{"formula": "a-InGaZnO4 (cooling rate 3 K/ps)", "case": "Ga atom (bonded to 4 O; 2.45 Å from the defect) at interstitial H (charge -1; as a hydroxyl; nearest metals Ga at 2.4 Å, Ga at 2.5 Å, Zn at 2.5 Å, Ga at 2.8 Å and In at 2.8 Å)", "xc": "r2SCAN meta-GGA", "remark": "such values missed their lab check; a learned potential made the glass; the structure isn't a minimum in HSE06; metals trap two of the electrons, and in HSE06 such forms are almost never as stable as charge +1; includes a lasting rearrangement of the glass; the sign means little, as η is near 1", "⁷¹Ga quadrupolar coupling constant C_Q [MHz]": 24.6, "asymmetry ηQ of the quadrupole coupling tensor": 0.93}